First-principles data

crystal & space group & functional & mean atomic volume [Å^3/atom] \\
\hline
ordered Sn0.5Ge0.25Si0.25 & Pmm2, no. 25 & r2SCAN+D3(BJ) & 27.5 \\